Computed values

| Compound | Case | Theory | Remark | Result |
|---|---|---|---|---|
| amorphous ternary oxide containing indium and gallium in a mole ratio of 2 to 1 | O atom (bonded to 3 In and 1 Ga at 1.84 to 2.65 Å), defect-free, melt-quenched sample 5 | r2SCAN with semicore states | such values missed their lab check; a learned potential made the glass | nuclear quadrupole coupling constant C_Q of ¹⁷O -3.47 MHz |
| amorphous ternary oxide containing indium and zinc in a mole ratio of 1 to 5 | O atom (bonded to 4 Zn; 3.70 Å from the defect) at an O vacancy with one H 2.3 Å away (charge -1; as H on metal; the missing O was bonded to 1 In and 4 Zn; the metals nearest to the vacant site are Zn at 1.5 Å, Zn at 1.7 Å, Zn at 2.0 Å, Zn at 2.4 Å and In at 2.4 Å) | r2SCAN | such values missed their lab check; a learned potential made the glass; it may ionize in a larger cell; metals trap two of the electrons, and in HSE06 such forms are almost never as stable as charge +1; the sign means little, as η is near 1 | nuclear quadrupole coupling constant C_Q of ¹⁷O 1.77 MHz; η (EFG) 0.93 |
| amorphous Ga-Zn oxide (Ga:Zn = 1:2) | O atom (bonded to 1 Ga and 3 Zn; 2.83 Å from the defect) at interstitial H (charge -1; as H on metal; nearest metals Zn at 1.7 Å, Ga at 1.8 Å, Ga at 2.7 Å, Zn at 2.8 Å and Zn at 3.0 Å) | LAK on r2SCAN geometries | such values missed their lab check; a learned potential made the glass; usually not the lowest form at this charge; includes a lasting rearrangement of the glass | nuclear quadrupole coupling constant C_Q of ¹⁷O 1.67 MHz |
| amorphous 1:1:2 indium-gallium-zinc oxide | O atom (bonded to 2 In and 2 Ga; to 1 In and 2 Ga without the defect; 2.98 Å from the defect) at an O vacancy holding one H (charge +1; as H on metal; the missing O was bonded to 1 In and 2 Zn; nearest metals Zn at 1.9 Å, Zn at 1.9 Å, In at 2.8 Å, Ga at 3.2 Å and Ga at 3.4 Å) | LAK on r2SCAN geometries | such values missed their lab check; a learned potential made the glass | nuclear quadrupole coupling constant C_Q of ¹⁷O -3.06 MHz |
| amorphous 2:1:2 indium-gallium-zinc oxide | O atom (bonded to 1 In, 1 Ga and 2 Zn; 3.06 Å from the defect) at an O vacancy (charge 0; the missing O was bonded to 2 In and 1 Ga; nearest metals In at 1.5 Å, In at 2.0 Å, Ga at 2.1 Å, Ga at 3.2 Å and Zn at 3.4 Å) | r2SCAN | such values missed their lab check; a learned potential made the glass | nuclear quadrupole coupling constant C_Q of ¹⁷O 2.92 MHz; η (EFG) 0.83 |
| amorphous In-Ga oxide (In:Ga = 1:2) | O atom (bonded to 3 Ga at 1.81 to 1.99 Å), defect-free, quenched sample 6 | r2SCAN with semicore states | such values missed their lab check; a learned potential made the glass | nuclear quadrupole coupling constant C_Q of ¹⁷O 3.14 MHz |
| amorphous ternary oxide containing indium and gallium in a mole ratio of 1 to 1 | O atom (bonded to 2 In and 1 Ga; to 2 In and 2 Ga without the defect; 2.87 Å from the defect) at an O vacancy holding one H (charge -1; as H on metal; the missing O was bonded to 4 In; nearest metals In at 2.0 Å, In at 2.1 Å, In at 2.3 Å, In at 2.4 Å and In at 3.8 Å) | r2SCAN | such values missed their lab check; a learned potential made the glass; it may ionize in a larger cell; metals trap two of the electrons, and in HSE06 such forms are almost never as stable as charge +1 | nuclear quadrupole coupling constant C_Q of ¹⁷O 2.66 MHz; η (EFG) 0.24 |
| amorphous 3:1:1 indium-gallium-zinc oxide | O atom (bonded to 1 In and 2 Ga; 3.64 Å from the defect) at interstitial H (charge -1; as a hydroxyl; nearest metals Ga at 2.4 Å, Ga at 2.4 Å, In at 3.0 Å, In at 3.0 Å and Zn at 3.3 Å) | LAK on r2SCAN geometries | such values missed their lab check; a learned potential made the glass; metals trap two of the electrons, and in HSE06 such forms are almost never as stable as charge +1; includes a lasting rearrangement of the glass | nuclear quadrupole coupling constant C_Q of ¹⁷O 5.33 MHz |
| amorphous ternary oxide containing indium and zinc in a mole ratio of 1 to 2 | O atom (bonded to 2 In and 2 Zn; 3.72 Å from the defect) at an O vacancy holding one H (charge +1; as H on metal; the missing O was bonded to 5 Zn; nearest metals Zn at 1.9 Å, Zn at 2.0 Å, Zn at 2.1 Å, Zn at 2.4 Å and Zn at 2.5 Å) | LAK on r2SCAN geometries | such values missed their lab check; a learned potential made the glass | nuclear quadrupole coupling constant C_Q of ¹⁷O -2.06 MHz |
| amorphous In-Ga-Zn oxide (In:Ga:Zn = 2:1:3) | O atom (bonded to 1 In, 1 Ga and 2 Zn; 2.76 Å from the defect) at an O vacancy holding one H (charge +1; as H on metal; the missing O was bonded to 2 In, 1 Ga and 1 Zn; nearest metals Ga at 1.7 Å, In at 2.2 Å, In at 2.5 Å, Zn at 2.5 Å and Ga at 3.2 Å) | r2SCAN | such values missed their lab check; a learned potential made the glass | nuclear quadrupole coupling constant C_Q of ¹⁷O 2.58 MHz; η (EFG) 0.79 |
| amorphous ternary oxide containing gallium and zinc in a mole ratio of 2 to 1 | O atom (bonded to 3 Ga; 2.60 Å from the defect) at interstitial H (charge -1; as H on metal; nearest metals Zn at 1.7 Å, Ga at 1.7 Å, Ga at 3.2 Å, Ga at 3.3 Å and Ga at 3.4 Å) | r2SCAN | such values missed their lab check; a learned potential made the glass; usually not the lowest form at this charge; includes a lasting rearrangement of the glass | nuclear quadrupole coupling constant C_Q of ¹⁷O 5.73 MHz; η (EFG) 0.21 |
| amorphous 3:2:1 indium-gallium-zinc oxide | O atom (bonded to 3 In; 3.20 Å from the defect) at interstitial H (charge +1; as a hydroxyl; nearest metals In at 2.5 Å, In at 2.5 Å, In at 2.6 Å, In at 3.1 Å and Ga at 3.3 Å) | HSE06 on r2SCAN geometries | such values missed their lab check; a learned potential made the glass; the sign means little, as η is near 1 | nuclear quadrupole coupling constant C_Q of ¹⁷O 4.58 MHz |
| amorphous ternary oxide containing indium and zinc in a mole ratio of 1 to 1 | O atom (bonded to 1 In and 2 Zn; to 2 In and 2 Zn without the defect; 3.13 Å from the defect) at an O vacancy holding one H (charge -1; as H on metal; the missing O was bonded to 1 In and 2 Zn; nearest metals Zn at 1.8 Å, In at 2.4 Å, Zn at 2.4 Å, In at 3.4 Å and Zn at 3.7 Å) | HSE06 on r2SCAN geometries | such values missed their lab check; a learned potential made the glass; it may ionize in a larger cell; metals trap two of the electrons, and in HSE06 such forms are almost never as stable as charge +1 | nuclear quadrupole coupling constant C_Q of ¹⁷O 4.90 MHz |
| amorphous In-Ga-Zn oxide (In:Ga:Zn = 1:3:2) | O atom (bonded to 2 In, 1 Ga and 1 Zn; 3.46 Å from the defect) at an O vacancy holding one H (charge +1; as H on metal; the missing O was bonded to 2 In and 1 Ga; nearest metals In at 1.9 Å, In at 2.1 Å, Ga at 2.8 Å, Zn at 3.3 Å and Ga at 3.4 Å) | LAK on r2SCAN geometries | such values missed their lab check; a learned potential made the glass | nuclear quadrupole coupling constant C_Q of ¹⁷O -2.65 MHz |
| amorphous 3:1:2 indium-gallium-zinc oxide | O atom (of a hydroxyl; neighbours Ga at 1.83 Å (which has 4 O), In at 2.19 Å (6 O); H at 0.973 Å; 0.97 Å from the defect) at interstitial H (charge -1; as a hydroxyl; nearest metals Ga at 2.3 Å, In at 2.6 Å, In at 2.8 Å, In at 2.8 Å and Ga at 3.0 Å) | r2SCAN | such values missed their lab check; a learned potential made the glass; it may ionize in a larger cell; metals trap two of the electrons, and in HSE06 such forms are almost never as stable as charge +1; the sign means little, as η is near 1 | nuclear quadrupole coupling constant C_Q of ¹⁷O -5.90 MHz; η (EFG) 0.92 |
| amorphous ternary oxide containing gallium and zinc in a mole ratio of 5 to 1 | O atom (bonded to 4 Ga; 2.60 Å from the defect) at an O vacancy holding two H (charge 0; as two H on metals; the missing O was bonded to 3 Ga; nearest metals Ga at 1.7 Å, Ga at 1.9 Å, Ga at 2.1 Å, Zn at 2.9 Å and Ga at 3.0 Å) | r2SCAN | such values missed their lab check; a learned potential made the glass | nuclear quadrupole coupling constant C_Q of ¹⁷O 2.75 MHz; η (EFG) 0.88 |
| low-density a-InGaZnO4 (ρ = 4.75 g/cm³) | O atom (bonded to 2 In, 1 Ga and 1 Zn; 2.43 Å from the defect) at an O vacancy (charge +2; the missing O was bonded to 1 In, 1 Ga and 2 Zn; nearest metals Zn at 1.9 Å, Ga at 2.2 Å, In at 2.6 Å, Zn at 2.7 Å and Zn at 3.0 Å) | r2SCAN | such values missed their lab check; a learned potential made the glass; includes a lasting rearrangement of the glass | nuclear quadrupole coupling constant C_Q of ¹⁷O -1.03 MHz; η (EFG) 0.63 |
| amorphous 10:1:1 indium-gallium-zinc oxide | O atom (bonded to 4 In; 3.53 Å from the defect) at interstitial H (charge +1; as a hydroxyl; nearest metals Zn at 2.5 Å, In at 2.8 Å, In at 2.9 Å, In at 2.9 Å and In at 3.0 Å) | HSE06 on r2SCAN geometries | such values missed their lab check; a learned potential made the glass | nuclear quadrupole coupling constant C_Q of ¹⁷O 0.71 MHz |
| amorphous ternary oxide containing indium and zinc in a mole ratio of 5 to 1 | O atom (bonded to 4 In; 3.87 Å from the defect) at an O vacancy holding one H (charge +1; as H on metal; the missing O was bonded to 2 In and 2 Zn; nearest metals Zn at 1.9 Å, In at 2.2 Å, In at 2.3 Å, Zn at 2.7 Å and In at 3.8 Å) | LAK on r2SCAN geometries | such values missed their lab check; a learned potential made the glass | nuclear quadrupole coupling constant C_Q of ¹⁷O 2.28 MHz |
| amorphous ternary oxide containing indium and zinc in a mole ratio of 1 to 3 | O atom (bonded to 1 In and 3 Zn at 1.98 to 2.20 Å) (the higher in coupling of 2 such), defect-free, melt-quenched sample 7 | r2SCAN with semicore states | such values missed their lab check; a learned potential made the glass | nuclear quadrupole coupling constant C_Q of ¹⁷O 3.52 MHz |
| amorphous 2:1:1 indium-gallium-zinc oxide | O atom (bonded to 2 In and 1 Ga; to 3 In and 1 Ga without the defect; 3.26 Å from the defect) at an O vacancy holding one H (charge -1; as H on metal; the missing O was bonded to 1 In, 2 Ga and 1 Zn; nearest metals Ga at 1.6 Å, Ga at 1.6 Å, Zn at 2.1 Å, In at 2.1 Å and In at 3.7 Å) | r2SCAN | such values missed their lab check; a learned potential made the glass; it may ionize in a larger cell; metals trap two of the electrons, and in HSE06 such forms are almost never as stable as charge +1 | nuclear quadrupole coupling constant C_Q of ¹⁷O 3.81 MHz; η (EFG) 0.81 |
| amorphous ternary oxide containing gallium and zinc in a mole ratio of 1 to 1 | O atom (bonded to 3 Ga and 1 Zn; to 2 Ga and 1 Zn without the defect; 2.62 Å from the defect) at interstitial H (charge -1; as H on metal; nearest metals Ga at 1.6 Å, Zn at 2.2 Å, Ga at 2.5 Å, Zn at 2.9 Å and Zn at 3.0 Å) | r2SCAN | such values missed their lab check; a learned potential made the glass; usually not the lowest form at this charge | nuclear quadrupole coupling constant C_Q of ¹⁷O 2.66 MHz; η (EFG) 0.61 |
| amorphous 5:1:6 indium-gallium-zinc oxide | O atom (bonded to 4 Zn; 3.23 Å from the defect) at an O vacancy (charge 0; the missing O was bonded to 2 In and 2 Zn; nearest metals In at 1.7 Å, Zn at 1.7 Å, In at 2.4 Å, Zn at 2.7 Å and Zn at 3.1 Å) | LAK on r2SCAN geometries | such values missed their lab check; a learned potential made the glass | nuclear quadrupole coupling constant C_Q of ¹⁷O 2.09 MHz |
| amorphous 2:3:1 indium-gallium-zinc oxide | O atom (bonded to 3 In; 3.19 Å from the defect) at an O vacancy holding one H (charge +1; as H on metal; the missing O was bonded to 2 In and 2 Ga; nearest metals Ga at 1.9 Å, Ga at 2.4 Å, In at 2.4 Å, In at 2.8 Å and In at 3.4 Å) | r2SCAN | such values missed their lab check; a learned potential made the glass | nuclear quadrupole coupling constant C_Q of ¹⁷O 6.30 MHz; η (EFG) 0.33 |
| amorphous ternary oxide containing indium and gallium in a mole ratio of 1 to 5 | O atom (bonded to 1 In and 2 Ga; 2.26 Å from the defect) at an O vacancy holding one H (charge +1; as H on metal; the missing O was bonded to 3 Ga; nearest metals Ga at 1.5 Å, Ga at 1.9 Å, Ga at 3.4 Å, Ga at 3.6 Å and Ga at 3.6 Å) | r2SCAN | such values missed their lab check; a learned potential made the glass; includes a lasting rearrangement of the glass | nuclear quadrupole coupling constant C_Q of ¹⁷O 5.90 MHz; η (EFG) 0.60 |
| amorphous In2O3 | O atom (bonded to 4 In; 3.93 Å from the defect) at interstitial H (charge -1; as a hydroxyl; nearest metals In at 2.5 Å, In at 2.6 Å, In at 2.7 Å, In at 2.8 Å and In at 2.9 Å) | r2SCAN | such values missed their lab check; a learned potential made the glass; it may ionize in a larger cell; metals trap two of the electrons, and in HSE06 such forms are almost never as stable as charge +1; includes a lasting rearrangement of the glass | nuclear quadrupole coupling constant C_Q of ¹⁷O 1.58 MHz; η (EFG) 0.53 |
| amorphous 1:4:1 indium-gallium-zinc oxide | O atom (bonded to 1 In, 1 Ga and 1 Zn at 1.80 to 2.09 Å), defect-free, melt-quenched sample 7 | LAK on r2SCAN geometries | such values missed their lab check; a learned potential made the glass | nuclear quadrupole coupling constant C_Q of ¹⁷O -5.30 MHz |
| amorphous 5:1:3 indium-gallium-zinc oxide | O atom (bonded to 3 In and 1 Zn; 3.24 Å from the defect) at an O vacancy with one H 3.7 Å away (charge +1; as H on metal; the missing O was bonded to 3 In and 1 Zn; the metals nearest to the vacant site are Zn at 1.6 Å, In at 2.1 Å, In at 2.6 Å, Zn at 3.0 Å and In at 3.0 Å) | LAK on r2SCAN geometries | such values missed their lab check; a learned potential made the glass | nuclear quadrupole coupling constant C_Q of ¹⁷O -2.42 MHz |
| amorphous Ga2O3 | O atom (bonded to 4 Ga; 2.57 Å from the defect) at interstitial H (charge +1; as a hydroxyl; nearest metals Ga at 2.4 Å, Ga at 2.4 Å, Ga at 2.6 Å, Ga at 2.7 Å and Ga at 3.4 Å) | r2SCAN | such values missed their lab check; a learned potential made the glass | nuclear quadrupole coupling constant C_Q of ¹⁷O 2.83 MHz; η (EFG) 0.11 |
| amorphous ternary oxide containing indium and gallium in a mole ratio of 3 to 1 | O atom (bonded to 1 In and 2 Ga at 1.83 to 2.16 Å), defect-free, melt-quenched sample 7 | r2SCAN with semicore states | such values missed their lab check; a learned potential made the glass | nuclear quadrupole coupling constant C_Q of ¹⁷O -4.18 MHz |
| amorphous 4:1:1 indium-gallium-zinc oxide | O atom (bonded to 3 In; 2.81 Å from the defect) at an O vacancy holding one H (charge -1; as H on metal; the missing O was bonded to 3 In; nearest metals In at 2.0 Å, In at 2.1 Å, In at 2.3 Å, In at 3.1 Å and In at 3.3 Å) | HSE06 on r2SCAN geometries | such values missed their lab check; a learned potential made the glass; metals trap two of the electrons, and in HSE06 such forms are almost never as stable as charge +1; includes a lasting rearrangement of the glass | nuclear quadrupole coupling constant C_Q of ¹⁷O 4.95 MHz |
| amorphous 1:1:4 indium-gallium-zinc oxide | O atom (bonded to 4 Zn; 3.33 Å from the defect) at an O vacancy (charge 0; the missing O was bonded to 4 Zn; nearest metals Zn at 1.6 Å, Zn at 1.7 Å, Zn at 1.8 Å, Zn at 1.8 Å and Ga at 3.5 Å) | HSE06 on r2SCAN geometries | such values missed their lab check; a learned potential made the glass | nuclear quadrupole coupling constant C_Q of ¹⁷O 1.81 MHz |